DFT results

| crystal | space group | case | theory | remark | result |
|---|---|---|---|---|---|
| 3C-CSi | - | B_C center, charge state -1, free-carrier scattering neglected, defect concentration 1 × 10²⁰ cm⁻³ | PBEsol (partly with r2SCAN force constants) + T-matrix and Boltzmann transport | the same calculation in r2SCAN missed its lab check on dopants that give free carriers; the defect's scattering is probably a little low; the change in the bonds probably reaches beyond the atoms calculated | lattice thermal conductivity at 300 K (with only the defect's force-constant change) 422 W/(m K) |
| aqueous Ge(SiH3)(OH)2-H | - | before any attack on the bond shown by the dash | ωB97M-V/SMD//B3LYP-D4 | - | Ge-H Wiberg bond order (bond to the leaving group) 0.91; intrinsic atomic orbital charge on the central Ge 1.02 e; intrinsic atomic orbital charge on the leaving H -0.11 e; HOMO energy -10.414 eV; LUMO energy (may be a diffuse state) 0.973 eV |
| electron-induced cleavage of a free Y(NH₂)₃ molecule into neutral Y(NH₂)₂, the NH₂⁺ fragment ion and 2 outgoing electrons | - | - | r2SCAN-D4//ωB97X-D3(BJ) | not checked against measurements | thermochemical threshold energy at 0 K 15.07 eV |
| Ru2NbAl | Fm-3m | r2SCAN structure | LAK | its Fermi surface is small, so slight doping could change this greatly; it has a gap, or nearly one, in some functional, so may be no metal | ballistic conductance per area (across the (001) plane) 0.0160 ×10¹⁵ S/m²; ballistic conductance per area (across the (110) plane) 0.0164 ×10¹⁵ S/m²; ballistic conductance per area (across the (111) plane) 0.0167 ×10¹⁵ S/m² |
| amorphous Ga2O3 | - | O atom (bonded to 3 Ga at 1.81 to 2.02 Å), defect-free, quenched sample 1 | r2SCAN with semicore states | such values missed their lab check; a learned potential made the glass | quadrupole coupling C_Q of ¹⁷O 5.34 MHz |
| cadmium-doped tetragonal HfO₂ (space group P42/nmc) with Cd on 3.12% of its cation sites and compensating vacancies on 1.56% of its O sites | - | fully relaxed, single Hf₃₁CdO₆₃ SQS | LDA | not checked against measurements | shortest edge of the pseudocubic cell 5.012 Å; middle edge of the pseudocubic cell 5.012 Å; longest edge of the pseudocubic cell 5.099 Å |
| polar orthorhombic (Pca21) HfO2 with Ca on 3.12% of the cation sites and compensating vacancies on 1.56% of the O sites | - | (001) film at +1% biaxial strain, one quasi-random Hf31CaO63 cell, single domain, axis 1 the long one and 3 along the polarization as counted from fluorite | r²SCAN | not checked against measurements | elastic constant C11 312 GPa; elastic constant C22 386 GPa; elastic constant C33 380 GPa; elastic constant C23 119 GPa; elastic constant C13 90 GPa; elastic constant C12 110 GPa |
| Si₃Ge in the P-4m2 structure with 2.08% substitution of Ge by Te (2.5×10²⁰ cm⁻³) | - | ordered alloy, periodically repeated neutral dopants, lattice constants fixed at the undoped r2SCAN values, no SOC | TASK on r2SCAN geometries | not checked against measurements; its carriers are neither clearly free nor bound | calculated gap between the doped cell's filled and empty bands (at the sampled k-points) 0.070 eV |
| Mo(110) surface under thermal ALD of Mo with MoO₂Br₂, CH₃CH₂I and H₂ supplied in turn | - | doses: 10 Pa for 2 s then 100 Pa for 10 s then 100 Pa for 10 s, with 5 s purges | a mean-field microkinetic model on r2SCAN+rVV10//rev-vdW-DF2 (worse than guessing on published processes) | this model missed its lab check; saturation is unsure, as dense layers rebuild the surface; no growth of Mo, with solid MoBr2 favoured; that may be false, as this functional puts deposition too far uphill | net Mo growth per cycle (100 °C) 0.00 atoms/nm² |
| gaseous ZrBr | - | - | PBE0-D3(BJ) | spin-orbit coupling is treated only roughly; a ground state's spin is unsure | dipole moment 3.89 D; HOMO energy -4.93 eV; calculated HOMO-LUMO gap 2.97 eV; zero-point energy 1.6 kJ/mol; standard entropy at 298 K 265 J/(mol K); harmonic wavenumber of the strongest infrared band 264 cm-1 |
| gaseous Ta(O)H⁺ | - | doublet, cation of: hydridooxotantalum | ωB97X-D3(BJ) | a ground state's spin is unsure | Ta-O distance 1.658 Å; Ta-H distance 1.738 Å; H-Ta-O angle 98 degrees |
| amorphous oxide with a metal composition of In:Ga:Zn = 3:1:1 | - | O atom (bonded to 3 In; 3.76 Å from the defect) at interstitial H (charge +1; as a hydroxyl; nearest metals In at 2.6 Å, In at 2.7 Å, Zn at 2.9 Å, In at 2.9 Å and In at 3.1 Å) | LAK on r2SCAN geometries | such values missed their lab check; a learned potential made the glass | quadrupole coupling C_Q of ¹⁷O 4.47 MHz |